Computed values

At the GGA-PBEsol level, orthorhombic Au2Mo3Ta (space group Amm2, orthorhombic) (remark: doubtful: the cell and its end members may not have kept one structure) shows an energy of mixing ΔE_mix (reference states: Ta2Au and Mo2Au, both in space group Fmmm) of -38.56 meV per atom.